Compound  Symmetry  Method  Formation enthalpy [eV/atom]
CuMg₂GaSe₄  I4̄2m  r²SCAN  -1.0
SrZrN2  P4/nmm  r²SCAN+rVV10  -1.6
NaMnTiTe4  Pm  r²SCAN  -0.7
Lu₆Ge₄O₁₇  P2/c  HSE  -2.9
AgHg₂AlS₄  I4̄2m  r²SCAN+rVV10  -0.5
KCu₄As₂  R3̄m  r²SCAN+rVV10  -0.2
Sr2Pb3O8  C2/m  r²SCAN  -1.7
AgGaSnS4  I-4  r²SCAN+rVV10  -0.5
Zr3CoSi3  C2/m  r²SCAN  -0.9
LiVO₃ (lithium metavanadate)  R3̄  r²SCAN  -2.5
Ga₈O₅(BO₄)(BO₃)₃  Cm  HSE  -2.1
Ruddlesden-Popper Ba2SnO4  I4/mmm  r²SCAN  -2.6
Ba₂CdGe₃  C2/m  r²SCAN  -0.6
zinc-blende ZnPo  -  HSE  -0.4
Mn2GeS4  Pnma  r²SCAN  -0.8
NaHf3Te6  P-3m1  optB86b-vdW  -0.8